Calculated properties

According to GAM, orthorhombic Pt5Tl (Cmmm) has a formation energy of -0.02 eV per atom. At the r²SCAN level, monoclinic Mg3ZnSeTe3 (Cm) shows a formation energy of -1.00 eV per atom. According to GGA-PBEsol, rhombohedral HgIn4Bi4Se (R3m) has a formation energy of 0.01 eV per atom. According to HSE, monoclinic Ba2PdPtH8 (C2/m) has a formation energy of -0.58 eV per atom. According to HSE, MnGeO3 ilmenite has a formation energy of -1.84 eV per atom. At the r²SCAN level, Na4CdN2 (R-3m) shows a formation energy of 0.09 eV per atom. At the DFT-LDA level, tetragonal Y4Ru3Pd (P4/mmm) shows a formation energy of -0.46 eV per atom. At the vdW-DF3-opt2 level, rhombohedral In5P2AsSb2 (R3m) (remark: doubtful: it includes the strain energy of another functional's geometry) shows a formation energy of -0.10 eV per atom. At the GGA-PBEsol level, cubic Ta6AlGe (Pm-3) shows a formation energy of -0.16 eV per atom. According to DFT-LDA, TiIr (Cmmm) (remark: doubtful: it includes the strain energy of another functional's geometry) has a formation energy of -0.89 eV per atom. According to r²SCAN, Y2SnTe4 (C2/m) has a formation energy of -1.25 eV per atom. At the WC level, SrCaSn (Pnma) (remark: doubtful: it includes the strain energy of another functional's geometry) shows a formation energy of -0.72 eV per atom.